Calculated properties

HBr on clean W(110), not dissociated, surface concentration 0.88E14 cm-2; RPBE (remark: at best metastable, as a reacted form is lower in r2SCAN+rVV10); shortest bond from adsorbate Br to surface W 2.90 Å